Computed values

a Si dangling bond (backed by three O) near the interface of SiO2 on Si(001) (model 4), 3.3 Å into the amorphous SiO2 from interface 1, total charge 0, reaction: Si• + HF → Si-F + H / LC-ωPBE (remark: one path at one site in one model; the released atom ends up bonded, not free; the reactants have a lower arrangement; not checked against measurements) / energy of the initial state with respect to the neutral dangling bond plus free HF: 0.10 eV